First-principles data

Calculations on Co substituting for Si at the (101) twin boundary in C54 TiSi2 (2.49 solute atoms per nm², with a the shortest axis and c the longest) with r²SCAN yield a shortest Co–Si interatomic distance of 2.41 Å, a shortest Co–Ti interatomic distance of 2.57 Å, a cobalt solute charge by Bader partitioning of -0.36 e and a solute-induced expansion normal to the boundary (relative to the clean boundary) of 0.00 Å.